Simulation summary

formula; space group; system; method; remark; result
Mo₃Nb₂Ta(101); P4/mmm, tetragonal; 9.1 Å film; PBEsol; -; work function 3.84 eV
Ni₂MgSb; Fm3̄m, cubic; silver dopant on a nickel site, 1 in 16; r²SCAN+rVV10; -; energy of substitution 1.04 eV
Sc2Hf2Zr; R-3m; neutral Hf interstitial, 35-atom cell; PBEsol; doubtful: a label or description may not fit the structure that was computed; near-Fermi-level density of states (DOS, window half-width ≈ 0.4 eV) 1.351 states/eV per atom
AgYLaMg(110); P4mm, tetragonal; 10.6 Å film; r2SCAN; -; work function 3.36 eV